First-principles data

* cesium nickel trichloride(11$\bar{2}$0) (space group P6$_3$/mmc), 7.1 Å thick: vdW-DF2 net moment 0.40 μB per atom
* ordered Ta$_{0.5}$Nb$_{0.5}$N (space group P$\bar{6}$), Zr$_{\mathrm{Ta}}$ (3-fold site), 1/9 substitution: PBE density of states within about 0.4 eV of the Fermi level 0.107 states/eV per atom
* CoPdNi2 (space group C2/m), (010) surface, 7.8 Å film: PBE work function 4.46 eV
* Cs2ReCl6 (space group Fm-3m), W substituting for Re, 1 in 4: r2SCAN substitution energy -0.41 eV
* GaS (space group P63mc), sheet, 3 layers: LDA ionization potential 5.76 eV [measured: GaS (P63/mmc): ionisation energy = 6.5 eV]
* SnSi11 (space group R3), neutral Sn vacancy, 48-atom cell: LDA mean outward shift of the defect site's first shell of neighbours -0.459 Å, largest shift of a host atom 0.476 Å
* aluminum oxide(11$\bar{2}$0) (space group R3m), 4.5 Å thick: LDA (remark: doubtful: it includes the strain energy of another functional's geometry) surface energy 2.19 J/m² [measured: Al2O3 (phase not stated): mean surface energy = 0.905 J/m² (polycrystal)]
* ZrNbC$_2$(11$\bar{2}$0) (space group R$\bar{3}$m), 6.4 Å thick: PBEsol density of states within about 0.2 eV of the Fermi level 0.448 states/eV per atom
* InGaSeTe (space group Cm), two-dimensional (2D) nanosheet, 2 ML: LDA cleavage energy 0.33 J/m²
* LiAgReI$_6$ (space group R3), two-dimensional (2D) nanosheet, 1-layer: optB88-vdW net moment 0.33 μB per atom
* LuGaB4 (space group Cmmm): r2SCAN energy of formation -0.31 eV per atom
* CdI2-type ferrous iodide, two-dimensional (2D) nanosheet, 2 ML: rev-vdW-DF2 mean distance to the nearest neighbour 2.803 Å, height between the outermost atoms 9.977 Å, mean spacing of the layers 6.731 Å
* α-quartz SiO2 (space group P3221), (0001) surface, 7.3 Å film: PBE+D3 electron affinity 4.77 eV [measured: SiO2 (amorphous): electron affinity = 0.9 eV (300 K, approximate)]
* WSSe (space group P$\bar{3}$m1), two-dimensional (2D) nanosheet, 3 ML: r2SCAN+D3(BJ) (remark: doubtful) electron affinity 4.24 eV
* Hf$_2$ZrTi$_2$N$_5$ (space group C2/m), Va$_{\mathrm{N}}$ (q = 0) (next to 2 Hf, 2 Ti and 2 Zr), supercell size: 30 atoms, reference: pure elements: r2SCAN defect formation energy 3.42 eV
* SnGeSe4 (space group C2/m), sheet, 2 layers: PBEsol+D3(BJ) electron affinity 5.50 eV
* Zn5S4Se (space group I-4), neutral S vacancy, 30-atom cell, from the pure elements: PBE defect formation energy 3.52 eV
* InGa5P6 (space group P1), neutral P vacancy (site 3 of 6), 24-atom cell: PBE (remark: doubtful) net spin moment of the cell 0.435 μB, largest spin moment on one atom 0.063 μB
* HfTa2NbN4 (space group P-6m2): PBE density of states within about 0.4 eV of the Fermi level 0.231 states/eV per atom
* Ta2NbC3 (space group Immm), neutral Nb vacancy, 30-atom cell, from the pure elements: LDA (remark: doubtful: it includes the strain energy of another functional's geometry) defect formation energy 4.77 eV
* ordered Al$_{1.5}$In$_{0.5}$O$_3$ (space group R3), Al$_{\mathrm{i}}$ (q = 0), supercell size: 40 atoms, reference: pure elements: SevenNet-l3i5 (machine-learned potential) defect formation energy 4.84 eV
* In$_2$AlAsSb$_2$ (space group Cm), Hg$_{\mathrm{Al}}$, 1/5 substitution: PET-OMat-S (machine-learned potential) substitution energy 0.87 eV
* Pt$_2$GeCO$_2$ (space group Pc): HSE06@PBE calculated smallest direct gap 1.323 eV
* Si2SnGe (space group P-4m2): PBE shear modulus (Hill average) 43.33 GPa, Young's modulus (Hill average) 105.6 GPa, energy of mixing from SiSn and SiGe in the F-43m structure 35.18 meV/atom, Poisson's ratio (Hill average) 0.218, longitudinal speed of sound in a polycrystal 5.390 km/s, transverse speed of sound in a polycrystal 3.237 km/s
* WMoIrCo$_2$Cu$_3$ (space group Pm): r2SCAN mean distance from Co to its 12 nearest neighbours 2.611 Å, mean distance from Cu to its 12 nearest neighbours 2.622 Å
* tetralithium orthosilicate (space group P$\bar{1}$), F$_{\mathrm{O}}$ (site 2 of 4), 1/16 substitution: PBEsol+D3(BJ) (remark: doubtful: it includes the strain energy of another functional's geometry) substitution energy 2.77 eV
* chalcopyrite copper aluminum sulfide(110), 3.8 Å thick: PBEsol (remark: doubtful: it includes the strain energy of another functional's geometry) surface energy 0.60 J/m²
* diamond cubic tin(111), film thickness: 3.8 Å, termination: H: PBEsol distance between the film's outermost nuclei other than H 0.833 Å, shortest distance between two atoms other than H 2.790 Å
* silicon disulfide (space group P2$_1$/c), two-dimensional (2D) nanosheet, 1-layer: SCAN calculated band gap 3.68 eV
* TiSn$_2$Se$_6$ (space group P$\bar{3}$m1), F$_{\mathrm{i}}$ (q = 0), supercell size: 36 atoms, reference: pure elements: rev-vdW-DF2 (remark: doubtful: it includes the strain energy of another functional's geometry) defect formation energy -1.47 eV
* ZrSi2 (space group Cmcm), (001) surface, 3.7 Å film: PBEsol mean distance to the nearest neighbour 2.485 Å, distance between the film's outermost nuclei 2.061 Å, shortest distance between two atoms 2.352 Å
* Co3Al2Fe (space group P-3m1): PET-OMat-S (machine-learned potential) bulk modulus 181 GPa